First-principles data

formula, system, method, remark, result
amorphous phase of In-Ga-Zn-O with 10:1:1 cation stoichiometry, "In atom (bonded to 6 O; 3.30 Å from the defect) at interstitial H (charge -1; as H on metal; nearest metals Ga at 1.6 Å, In at 2.9 Å, In at 3.1 Å, Zn at 3.2 Å and In at 3.3 Å)", r²SCAN, "such values missed their lab check, which had only other elements; a learned potential made the glass; the structure isn't a minimum in HSE06; usually not the lowest form at this charge", quadrupole coupling C_Q of ¹¹⁵In -218 MHz; field-gradient asymmetry η 0.12
amorphous In2O3, "In atom (bonded to 6 O; 3.88 Å from the defect) at interstitial H (charge +1; as a hydroxyl; nearest metals In at 2.4 Å, In at 2.4 Å, In at 2.5 Å, In at 2.7 Å and In at 3.5 Å)", HSE06 on r²SCAN geometries, "such values missed their lab check, which had only other elements; a learned potential made the glass; the structure isn't a minimum in HSE06; the sign means little, as η is near 1", quadrupole coupling C_Q of ¹¹⁵In 158 MHz
amorphous In-Zn mixed oxide with a molar In-to-Zn ratio of 2:1, "In atom (bonded to 5 O at 2.08 to 2.25 Å), defect-free, melt-quenched sample 7", r²SCAN with semicore states, "such values missed their lab check, which had only other elements; a learned potential made the glass", quadrupole coupling C_Q of ¹¹⁵In 187 MHz
amorphous In-Ga-Zn oxide (In:Ga:Zn = 2:1:2), "In atom (bonded to 5 O; 3.75 Å from the defect) at an O vacancy with one H 2.3 Å away (charge -1; as H on metal; the missing O was bonded to 2 In and 1 Zn; the metals nearest to the vacant site are In at 1.6 Å, In at 1.8 Å, Zn at 2.3 Å, Zn at 2.8 Å and Zn at 3.3 Å)", HSE06 on r²SCAN geometries, "such values missed their lab check, which had only other elements; a learned potential made the glass; metals trap two of the electrons, and in HSE06 such forms are almost never as stable as charge +1", quadrupole coupling C_Q of ¹¹⁵In 176 MHz
amorphous In-Zn mixed oxide with a molar In-to-Zn ratio of 1:1, "In atom (bonded to 6 O; 3.77 Å from the defect) at an O vacancy (charge +2; the missing O was bonded to 2 In and 2 Zn; nearest metals In at 2.1 Å, In at 2.2 Å, Zn at 2.4 Å, Zn at 2.7 Å and Zn at 3.3 Å)", LAK on r²SCAN geometries, "such values missed their lab check, which had only other elements; a learned potential made the glass", quadrupole coupling C_Q of ¹¹⁵In 315 MHz
amorphous In-Ga-Zn oxide (In:Ga:Zn = 2:3:1), "In atom (bonded to 6 O at 2.10 to 2.45 Å), defect-free, quenched sample 6", r²SCAN with semicore states, "such values missed their lab check, which had only other elements; a learned potential made the glass", quadrupole coupling C_Q of ¹¹⁵In -258 MHz
amorphous In-Zn mixed oxide with a molar In-to-Zn ratio of 5:1, "In atom (bonded to 5 O; to 6 O without the defect; 3.30 Å from the defect) at interstitial H (charge -1; as H on metal; nearest metals Zn at 1.7 Å, In at 2.2 Å, In at 2.4 Å, Zn at 3.1 Å and In at 3.1 Å)", r²SCAN, "such values missed their lab check, which had only other elements; a learned potential made the glass; usually not the lowest form at this charge; includes a lasting rearrangement of the glass; the sign means little, as η is near 1", quadrupole coupling C_Q of ¹¹⁵In -243 MHz; field-gradient asymmetry η 0.99
amorphous phase of In-Ga-Zn-O with 2:1:3 cation stoichiometry, "In atom (bonded to 5 O; to 6 O without the defect; 3.37 Å from the defect) at interstitial H (charge -1; as H on metal; nearest metals Zn at 1.7 Å, Zn at 1.7 Å, Zn at 2.6 Å, Zn at 2.7 Å and Zn at 3.0 Å)", HSE06 on r²SCAN geometries, "such values missed their lab check, which had only other elements; a learned potential made the glass; usually not the lowest form at this charge; includes a lasting rearrangement of the glass", quadrupole coupling C_Q of ¹¹⁵In 229 MHz